Simulation summary

Crystal	Space group	System	Functional	Remark	Result
Pt₂Si₃	P6₃/mmc	-	MACE-MPA-0 (machine-learned potential)	-	formation energy per atom -0.54 eV atom⁻¹
B1 ScN	-	(001) surface, 6.8 Å thick film	DFT (PBEsol)	doubtful: it includes the strain energy of another functional's geometry	surface energy γ 1.38 J/m²
Zn₅S₂Se₂Te	Imm2	-	MACE-MPA-0 (machine-learned potential)	-	formation energy per atom -0.68 eV atom⁻¹
rock-salt LiCl	-	(110) surface, 7.2 Å thick film	PBE+D3(BJ)	-	electron affinity 1.65 eV